Task: estimate the transition-state theory on HSE06-D3(BJ)//r2SCAN+rVV10 result for the reaction [C2H2N3]* + HfCp(NMe2)3 → NMe2* + [C2H2N3]Hf(C5H5)(NMe2)2* (HfCp(NMe2)3 = (cyclopentadienyl)tris(dimethylamido)hafnium) at a full inhibitor layer of 1,2,4-triazole (bound by triazole + OH* → C2H2N3* + H2O; 4.2 per nm²) on a-HfO2 with an OH site density of 6.7 sites/nm² (1.19 nm² cell, gas at 10 Pa) (remark: not checked against measurements; an unconfirmed saddle; one patch of a glass that a learned potential made; the product can fall back, so it assumes a further step that takes 1 s; with estimated vibrations).
Answer: log10 of the net rate per site in s⁻¹, ignoring competing reactions (150 °C) -20.4, log10 of the net rate per site in s⁻¹, ignoring competing reactions (250 °C) -17.8 and log10 of the net rate per site in s⁻¹, ignoring competing reactions (350 °C) -16.3